Calculated properties

HSE predicts that a lutetium-on-strontium substitution (LuSr) (site 2 of 2) in pseudowollastonite-type strontium metasilicate (1 in 6) (remark: doubtful: it includes the strain energy of another functional's geometry) has a substitution energy of 2.4 eV.